Simulation summary

Crystal, Space group, System, Theory, Harmonic mean of the directional hole effective masses [m_0]
monoclinic GeSi9, Cm, +1% axial strain in the [010] direction, LAK, 0.226